First-principles data

| Compound | Case | Theory | Remark | Eb of the pristine domain wall (same wall area) [eV] |
|---|---|---|---|---|
| La in place of Hf paired with a vacancy of O at the 180° domain wall on (100) in polar orthorhombic (Pca21) HfO2 | with the tetragonal pattern kept and the polar layers in register, charge +1, defect at (0, 0, 0) and (0.25, -0.25, -0.25) of the non-polar parent's cell, 3-fold O site, one defect per 51 Å² of wall, wall moving with oxygen staying in its cation tetrahedron | LDA on r2SCAN+rVV10 geometries | not checked against measurements; depends on the cell's width | 0.316 |
| V_N at a (10-10) 180° domain wall in wurtzite AlN | the zigzag inversion boundary IDB*, charge +3, one defect per 93 Å² of wall, wall moving held flat | PBEsol on r2SCAN+rVV10 geometries | not checked against measurements | 2.868 |
| Al_Hf–V_O pair at the 180° domain wall lying in the (010) plane of the polar o-phase (Pca2₁) of HfO2 | with the tetragonal pattern reversed and the polar layers in register, which is locally Pbca, charge +1, defect at (0, 0, 0) and (0.25, -0.25, 0.25) of the non-polar parent's cell, 3-fold O site, one defect per 53 Å² of wall, wall moving with oxygen crossing the cation plane | r2SCAN on r2SCAN+rVV10 geometries | not checked against measurements | 0.856 |
| Y in place of Hf paired with a vacancy of O at the 180° domain wall on (010) in polar orthorhombic (Pca21) Hf0.5Zr0.5O2 | with the tetragonal pattern kept and the polar layers in register, cations ordered in planes that alternate along c, charge +1, defect at (0, 0, 0) and (-0.25, -0.25, 0.25) of the non-polar parent's cell, 3-fold O site, one defect per 53 Å² of wall, wall moving with oxygen staying in its cation tetrahedron | PBEsol on r2SCAN+rVV10 geometries | not checked against measurements | 0.127 |
| Al_Hf at the 180° domain wall on (010) in polar orthorhombic Hf0.5Zr0.5O2 (space group Pca2_1) | with the tetragonal pattern reversed and the polar layers in register, which is locally Pbca, cations ordered in planes that alternate along c, at +1% biaxial strain across the polar axis, charge -1, defect at (0, 0, 0) of the non-polar parent's cell, one defect per 53 Å² of wall, wall moving with oxygen crossing the cation plane | HSE06 on r2SCAN+rVV10 geometries | not checked against measurements | 0.897 |
| Y-doped Pca21 HfO2 (Y_Hf + V_O pair at a head-to-tail 90° DW, wall plane (011)) | a twin that exchanges b and c, by the operation (a,c,b), charge +1, defect at (0, 0, 0) and (0.25, -0.25, -0.25) of the non-polar parent's cell, 3-fold O site, one defect per 74 Å² of wall, wall moving with oxygen staying in its cation tetrahedron | r2SCAN+rVV10 | not checked against measurements | 0.069 |
| interstitial O at the 180° domain wall on (010) in polar orthorhombic (Pca21) HfO2 | with the tetragonal pattern reversed and the polar layers in register, which is locally Pbca, charge -2, defect at (0, 0, 0.5) of the non-polar parent's cell, one defect per 53 Å² of wall, wall moving with oxygen crossing the cation plane | HSE06 on r2SCAN+rVV10 geometries | not checked against measurements | 0.930 |